rev-vdW-DF2 gives RhF₃ on the Al/Rh-terminated (110) surface of RhAl at an initial C coverage of 7.9 atoms nm⁻² (1.01 nm² cell) (remark: this method missed its lab check on clean surfaces; the surface itself rearranges; a bond is so stretched that an adsorbate may be little more than its pieces; the layer rearranges into a lower form than its reference; an adsorbed state may be short-lived; may include a further rebuilding of the surface; the layer is metastable) an energy of adsorption (negative = exothermic) of -8.52 eV. rev-vdW-DF2 gives N₂(ads) on Ir(111) precovered with cyclopentadienyl (Cp) groups at 1.9 per nm² (1.61 nm² cell) (remark: this method missed its lab check on clean surfaces; the layer has a lower arrangement that the search missed) an energy of adsorption (negative = exothermic) of -0.61 eV. r2SCAN+rVV10 gives SiH₃(NiPr₂) on the fully Si–H terminated Si(110) surface (coverage 0.80 per nm², intact) (remark: not checked against measurements) an adsorption energy, defined as E(adsorbate/surface) − E(surface) − E(free adsorbate) of -0.44 eV. rev-vdW-DF2//r2SCAN+rVV10 predicts that SiMe3Cl adsorbed on GaN(0001), with three Cl for every four top Ga atoms (coverage 0.95 per nm², intact) (remark: not checked against measurements; the slab has an unscreened polarization field) has an adsorption energy, defined as E(adsorbate/surface) − E(surface) − E(free adsorbate) of -0.33 eV. RPBE//rev-vdW-DF2 predicts that O₂ on Rh(100) (remark: the same calculation in rev-vdW-DF2 missed its lab check) has an energy of adsorption (negative = exothermic) of -1.27 eV and an E_f (vs. H₂O(g), H₂(g)) of 3.45 eV. optB88-vdW//rev-vdW-DF2 predicts that ScCp3 adsorbed on Al/Sc-terminated Al3Sc(111) precovered with 15.3 Al per nm² (2.03 nm² cell) (remark: the same calculation in rev-vdW-DF2 missed its lab check on clean surfaces; the surface itself rearranges) has an energy of adsorption (negative = exothermic) of -1.33 eV and a ΔΔE_ads vs. clean surface (positive = weaker binding) of 0.18 eV. HSE06-D3//r2SCAN+rVV10 predicts that CH₄ on the bare (001) surface of anatase TiO₂ (coverage 0.78 per nm², intact) (remark: the real surface's reconstruction is left out; the surface is metastable, as it has a lower form) has an adsorption energy, defined as E(adsorbate/surface) − E(surface) − E(free adsorbate) of -0.23 eV. RPBE//rev-vdW-DF2 predicts that chd adsorbed on Mo(110) precovered with 5.3 I per nm² (1.12 nm² cell, chd: 1,3-cyclohexadiene) (remark: the same calculation in rev-vdW-DF2 missed its lab check on clean surfaces; the layer rearranges into a higher form than its reference, and a lower one may exist) has an energy of adsorption (negative = exothermic) of 1.89 eV and a ΔΔE_ads vs. clean surface (positive = weaker binding) of 2.89 eV. rev-vdW-DF2 predicts that SiCl₄* on CoSi₂(111) (Si-terminated) with 5.4 Co per nm² pre-adsorbed (1.12 nm² cell) (remark: this method missed its lab check on clean surfaces) has an energy of adsorption (negative = exothermic) of -1.03 eV. optB88-vdW//rev-vdW-DF2 predicts that Co(CH₂CHCH₂)(CO)₃* on Co/Si-terminated CoSi(100) precovered with 2.6 CH₂CHCH₂/nm² (1.56 nm² cell) (remark: the same calculation in rev-vdW-DF2 missed its lab check on clean surfaces) has an energy of adsorption (negative = exothermic) of -1.53 eV. rev-vdW-DF2 predicts that WOF adsorbed on (112)-oriented, Si-terminated tetragonal WSi₂ after prior adsorption of 9.6 F atoms/nm² (1.24 nm² cell) (remark: this method missed its lab check on clean surfaces; the surface itself rearranges; the layer rearranges into a higher form than its reference, and a lower one may exist; may include a further rebuilding of the surface) has an energy of adsorption (negative = exothermic) of -5.46 eV and a ΔΔE_ads vs. clean surface (positive = weaker binding) of 0.47 eV. RPBE-D3//r2SCAN+rVV10 gives Ta(NMe2)5 adsorbed on fluorinated bixbyite Y2O3(111), with 3.1 bridging F per nm² (coverage 0.52 per nm², intact) (remark: not checked against measurements) an adsorption energy, defined as E(adsorbate/surface) − E(surface) − E(free adsorbate) of -1.08 eV. RPBE//rev-vdW-DF2 predicts that H₂O on Ru(0001) precovered with C6H10 (2,3-dimethylbutadiene) at 1.3 per nm² (1.59 nm² cell, dmbd: 2,3-dimethylbutadiene) (remark: the same calculation in rev-vdW-DF2 missed its lab check on clean surfaces) has an energy of adsorption (negative = exothermic) of -0.15 eV. RPBE-D3//r2SCAN+rVV10 gives Ru(EtCp)2 adsorbed on bare wurtzite ZnO(10-10) (coverage 0.54 per nm², intact) (remark: not checked against measurements) an adsorption energy, defined as E(adsorbate/surface) − E(surface) − E(free adsorbate) of -1.64 eV. r2SCAN+rVV10//rev-vdW-DF2 predicts that Cl(ads) on Mo₃Si(110) (Si termination, N(CH₃)₂ precoverage 3.7 nm⁻²) (1.35 nm² cell) (remark: the same calculation in rev-vdW-DF2 missed its lab check on clean surfaces; the layer rearranges into a higher form than its reference, and a lower one may exist; the search may have missed a lower arrangement of the layer) has an energy of adsorption (negative = exothermic) of -3.42 eV and a ΔΔE_ads vs. clean surface (positive = weaker binding) of -0.07 eV. optB88-vdW//rev-vdW-DF2 gives SiCl4 adsorbed on Si-terminated NiSi2(111) precovered with 13.0 Si per nm² (1.15 nm² cell) (remark: the same calculation in rev-vdW-DF2 missed its lab check on clean surfaces) an energy of adsorption (negative = exothermic) of -0.60 eV and a ΔΔE_ads vs. clean surface (positive = weaker binding) of -0.08 eV.